DFT-r2SCAN run on Y3RhIr2ZnIn2 (Amm2) finished: interband ε2 (3 eV) = 14, interband ε2 (5 eV) = 8.0
DFT-r2SCAN run on SrAg2Au (R3m) finished: interband ε2 (0.5 eV) = 27, interband ε2 (0.75 eV) = 51, interband ε2 (1 eV) = 34, interband ε2 (1.25 eV) = 31, interband ε2 (1.5 eV) = 16, interband ε2 (2 eV) = 6.9
DFT-r2SCAN run on titanium niobium carbide (TiNbC2) (R-3m) finished: interband ε2 (0.5 eV) = 18, interband ε2 (0.75 eV) = 8.9, interband ε2 (1 eV) = 7.1, interband ε2 (1.25 eV) = 7.1, interband ε2 (1.5 eV) = 7.9, interband ε2 (2 eV) = 8.1
DFT-r2SCAN run on intermetallic CaScMg6 (P-6m2) finished: interband ε2 (0.5 eV) = 90, interband ε2 (0.75 eV) = 56, interband ε2 (1 eV) = 37, interband ε2 (1.25 eV) = 24, interband ε2 (1.5 eV) = 20, interband ε2 (2 eV) = 12